Calculated properties

Formula & Symmetry & System & Method & Work function φ [eV] \\
\hline
titanium niobium germanide (TiNbGe) & P4/nmm, #129 & (101) face, 9.7 Å film & vdW-DF3-opt2 & 3.56 \\